nitrogen substituted for oxygen near the interface of amorphous Al2O3 with the (001) face of bixbyite In2O3, at a depth of 7.2 Å from interface 1 in bixbyite In2O3; TASK (remark: one site in one model; the same calculation in HSE06 missed its lab check); ε(+2/0) relative to the valence band maximum of bixbyite In2O3: 0.68 eV; ε(0/-1) relative to the valence band maximum of bixbyite In2O3: 1.34 eV